Calculated properties

When Ag₃Sn [Pmmn] (D0a, cell axes b < c < a, (001) plane sheared toward [010], stress-free in all other components) is calculated with r2SCAN, the stored elastic energy under 1.4% shear deformation is 0.4 meV per atom, the stored elastic energy under 3.5% shear deformation is 2.2 meV per atom, the stored elastic energy under 7% shear deformation is 8.3 meV per atom, the stored elastic energy under 8.8% shear deformation is 12.6 meV per atom, the stored elastic energy under 10.5% shear deformation is 17.3 meV per atom and the stored elastic energy under 12.2% shear deformation is 22.2 meV per atom. When an ordered alloy with Nb on 1 of 16 Mo sites in Mo [Im-3m] (neutral Mo15Nb cell of symmetry Pm-3m, in tension along [100], other stresses relaxed) is calculated with r2SCAN, the elastic strain energy per atom under a tensile strain of 1% is 1.9 meV per atom, the elastic strain energy per atom under a tensile strain of 2.5% is 11.7 meV per atom, the elastic strain energy per atom under a tensile strain of 5% is 44.3 meV per atom, the elastic strain energy per atom under a tensile strain of 7.5% is 94.5 meV per atom, the elastic strain energy per atom under a tensile strain of 10% is 157.8 meV per atom and the elastic strain energy per atom under a tensile strain of 12.5% is 228.2 meV per atom.